Calculated properties

[ωB97M-V/SMD//B3LYP-D4 with no outer waters] aqueous-phase [Ba(C₃H₃O₄)(H₂O)₈]+, capped square antiprismatic, singlet, ligand bound by 1 carboxyl O, protonated at carboxyl O; ligand, in any protonation state: malonate: Ba IAO atomic charge = 1.82 e, total IAO charge on the malonate ligand = -0.88 e, average H2O ligand charge (IAO) = 0.01 e, IAO partial charge of the most positively charged hydrogen atom = 0.423 e